Computed values

We ran DFT-r2SCAN on triclinic ordered Mg₀.₅Hg₀.₅SnAs₁.₅P₀.₅ (P1, no. 1) (ε_biax = +0.75% in the (001) plane) and found that its lattice constant a is 6.089 Å, its lattice constant b is 6.133 Å, its lattice constant c is 7.285 Å, its density is 5.428 g/cm³, its mean distance to the nearest neighbour is 2.576 Å and its shortest distance from Mg to its first shell of neighbours is 2.550 Å.

When TiN (face-centred cubic, Fm-3m) is measured, the density is 5.4 g/cm³ (298 K). We ran DFT-r2SCAN on TiN (R3m) and found that its lattice constant a is 2.944 Å, its lattice constant c is 15.34 Å, its density is 5.354 g/cm³ and its mean distance to the nearest neighbour is 2.092 Å.

When CdSnSb2 (I-42d) is calculated with DFT-r2SCAN, the lattice constant a is 6.565 Å, the lattice constant c is 12.99 Å, the density is 5.632 g/cm³ and the mean distance to the nearest neighbour is 2.830 Å.

We ran DFT-r2SCAN on orthorhombic Ga₂AlBP₄ (Amm2, no. 38) (uniaxial [010] strain of -1.5%) and found that its lattice constant a is 3.701 Å, its lattice constant b is 7.329 Å, its lattice constant c is 10.58 Å, its density is 3.485 g/cm³, its mean distance to the nearest neighbour is 2.173 Å and its shortest distance from Ga to its first shell of neighbours is 2.273 Å.

We ran DFT-r2SCAN on rhombohedral intermetallic Ba₂Rh₂Zn (R-3m, no. 166) and found that its lattice constant a is 4.512 Å, its lattice constant c is 28.24 Å, its density is 5.462 g/cm³, its mean distance to the nearest neighbour is 2.660 Å, its shortest distance from Rh to its first shell of neighbours is 2.611 Å and its longest distance from Rh to its first shell of neighbours is 2.734 Å.

When BaHfP2O8 (C2/m) (-0.75% uniaxial strain along [001]) is calculated with DFT-r2SCAN, the lattice constant a is 8.567 Å, the lattice constant b is 5.322 Å, the lattice constant c is 7.832 Å, the density is 4.712 g/cm³, the mean distance to the nearest neighbour is 1.678 Å and the shortest distance from P to its first shell of neighbours is 1.509 Å.

When tetragonal ordered CdSe₀.₁₂₅Te₀.₈₇₅ (P-4m2, no. 115) is calculated with DFT-r2SCAN, the lattice constant a is 9.205 Å, the lattice constant c is 6.494 Å, the density is 5.647 g/cm³ and the mean distance to the nearest neighbour is 2.785 Å.

We ran DFT-HSE06 on rhombohedral calcium bismuth hafnium oxide (CaBi₂HfO₆) (R3, no. 146) and found that its lattice constant a is 5.929 Å, its lattice constant c is 15.06 Å, its density is 7.956 g/cm³, its mean distance to the nearest neighbour is 2.136 Å and its mean distance from Bi to its 6 nearest neighbours is 2.425 Å.

When TaAu (Cmme) (at 5 GPa) is calculated with DFT-r2SCAN, the lattice constant a is 3.799 Å, the lattice constant b is 4.204 Å, the lattice constant c is 8.595 Å, the density is 18.29 g/cm³, the mean distance to the nearest neighbour is 2.818 Å and the shortest distance from Ta to its first shell of neighbours is 2.818 Å.

Experiment gives unstrained TaS2 (4Hb, P63/mmc) a = 3.332, c = 23.62 Å. Experiment gives unstrained TaS2 (phase not stated) a density of 6.86 g/cm³. When 4Hb-tantalum disulfide (ε_biax = +0.5% in the (0001) plane) is calculated with r2SCAN+D3(BJ), the lattice constant a is 3.358 Å, the lattice constant c is 23.71 Å, the density is 7.029 g/cm³, the mean distance to the nearest neighbour is 2.468 Å, the shortest distance from S to its first shell of neighbours is 2.462 Å and the longest distance from S to its first shell of neighbours is 2.473 Å.

In the lab, Ti2O (hexagonal, P-3m1) shows a density of 5 g/cm³ (X-ray density). We ran DFT-r2SCAN on orthorhombic dititanium oxide (Ti₂O) (Cmcm, no. 63) and found that its lattice constant a is 2.877 Å, its lattice constant b is 11.24 Å, its lattice constant c is 4.445 Å, its density is 5.162 g/cm³ and its mean distance to the nearest neighbour is 2.091 Å.

When tetragonal ordered Sn₀.₂₅Ge₀.₇₅ (P-4m2, no. 115) (ε_biax = +0.5% in the (001) plane) is calculated with DFT-r2SCAN, the lattice constant a is 4.190 Å, the lattice constant c is 5.904 Å, the density is 5.392 g/cm³, the mean distance to the nearest neighbour is 2.535 Å, the shortest distance from Sn to its first shell of neighbours is 2.623 Å and the longest distance from Sn to its first shell of neighbours is 2.623 Å.